BaNi₃Zn₂ (P6/mmm) / MACE-MPA-0 (machine-learned potential) / volume: 17 Å³ per atom